formula	case	functional	remark	indium-115 isotropic HFC constant [MHz]	¹¹⁵In anisotropic HF coupling A_aniso (A∥ = A_iso + 2A_aniso) [MHz]
cubic indium(III) oxide	defect pair of zinc replacing indium and silicon replacing indium, charge +1, spin 1/2, on the In site with 6 O at a mean 2.19 Å and the In site with 6 O at a mean 2.19 Å, about C1 symmetry, nucleus: In with 6 O at 2.12 to 2.33 Å, 2.12 Å from the atom with the most spin	PBEsol on HSE06 geometries	a lower, rearranged state exists; the isotropic part lacks core polarization	-104	-2.45